With r²SCAN, we obtain for Lu2OsPd in P4/mmm a closest Lu–Os contact distance of 2.87 Å and a closest Lu–Pd contact distance of 2.96 Å. Calculations on Ta4Ir5Sb5 in I-4 with r²SCAN yield an elastic shear modulus of 69.3 GPa, a modulus of elasticity of 183 GPa, a Poisson ratio of 0.32, a ρ of 12.9 g/cm^3, an inverse volume compressibility of 173 GPa and an AU of 0.14.